Formula	Symmetry	System	Functional	Cd–Ge interatomic distance (4 closest Ge neighbours) [Å]	Radial force constant kr between Cd and each of its 4 nearest Ge neighbours [eV/Å²]
diamond-cubic germanium	Fd-3m, #227	Cd_Ge, charge state -2	r²SCAN	2.52	6.7